compound & symmetry & functional & remark & bulk modulus K [GPa] \\
\hline
RuRhZnSn & F-43m & MACE-MPA-0 (machine-learned potential) & - & 173 \\
MnNb$_{2}$Rh$_{3}$ & P4/mmm & GGA-PBEsol & not the ground state & 220 \\
W$_{3}$MoSe$_{4}$Te$_{4}$ & Pmm2 & rVV10 & - & 44 \\
In$_{2}$BN$_{2}$P & Imm2 & GGA-PBEsol & - & 137 \\
PbZnBr$_{2}$I$_{2}$ & C2/m & rVV10 & - & 21 \\
Sc$_{2}$ZrZn$_{3}$ & P4/mmm & MACE-MPA-0 (machine-learned potential) & - & 73 \\
In2ZrF6 & C2/m & GGA-PBEsol & - & 15 \\
Sr$_{2}$AgZn & Fm-3m & MACE-MPA-0 (machine-learned potential) & - & 23 \\
Y4AgGa & P4/mmm & MACE-MPA-0 (machine-learned potential) & - & 50 \\
HfZrCGe & P-6m2 & MACE-MPA-0 (machine-learned potential) & - & 163 \\
Mo$_{4}$AlSnC$_{2}$ & P-6m2 & GGA-PBEsol & - & 197 \\
BeCdHgSe$_{3}$ & Cm & GGA-PBEsol & - & 58 \\
LuZrN$_{2}$ & R-3m & MACE-MPA-0 (machine-learned potential) & - & 213 \\
GaAl$_{7}$N$_{4}$P$_{4}$ & R3m & PET-OMAD-S (machine-learned potential) & - & 116 \\
TaTiSi & P-62m & GGA-PBEsol & - & 191 \\
Sc$_{4}$AlC$_{2}$Sb & P-6m2 & GGA-PBEsol & - & 98 \\